DFT results

HSE06 predicts that the Na$_{\mathrm{Ca}}$ defect in fluorite calcium fluoride (ground-state configuration in each charge state) (remark: not checked against measurements) has a transition level above valence band (+1/0) of 0.72 eV, a pressure coefficient of the transition level's height above the valence band (+1/0) of -16 meV/GPa and a pressure coefficient of the transition level's depth below the conduction band (+1/0) of 92 meV/GPa.